{"compound": "CdIn10GeTe13Se5", "space_group": "P1", "method": "DFT-HSE06", "computed band gap [eV]": 1.12}
{"compound": "TlAsO3", "space_group": "R-3", "method": "DFT-HSE06", "computed band gap [eV]": 3.39}
{"compound": "KYCdSeS2", "space_group": "R3m", "method": "DFT-HSE06", "computed band gap [eV]": 2.82}
{"compound": "NaNiVO4", "space_group": "P4_122", "method": "DFT-r2SCAN", "computed band gap [eV]": 2.37}
{"compound": "Ac2O2(CN2)", "space_group": "Cmce", "method": "DFT-r2SCAN", "computed band gap [eV]": 4.40}
{"compound": "Na14Cd3Sb4O20", "space_group": "P1", "method": "DFT-HSE06", "computed band gap [eV]": 3.50}
{"compound": "Cs2Th5Sb6", "space_group": "R-3m", "method": "DFT-HSE06", "computed band gap [eV]": 0.00}
{"compound": "CaCoC2", "space_group": "Cmcm", "method": "DFT-r2SCAN", "computed band gap [eV]": 0.00}
{"compound": "AlPS4", "space_group": "P-42c", "method": "DFT-HSE06", "computed band gap [eV]": 3.73}
{"compound": "CdAl2Te4", "space_group": "Pmn2_1", "method": "an optimally tuned hybrid with spin-orbit coupling", "computed band gap [eV]": 2.30}
{"compound": "rhombohedral LaAlO3", "space_group": "R-3c", "method": "QSGW", "computed band gap [eV]": 7.14, "lab value": "band gap 5.6 eV (perovskite)"}
{"compound": "LiBiMg7Sn3O16", "space_group": "P2", "method": "DFT-HSE06", "computed band gap [eV]": 3.37}